Calculated properties

When PtWTe4 (P2/m) is calculated with rev-vdW-DF2, the density is 9.406 g/cc, the avg. NN distance r_NN is 2.718 Å, the a is 5.857 Å, the b is 3.771 Å, the unit-cell edge length c is 7.113 Å and the lattice angle β of the conventional cell is 92.45 °.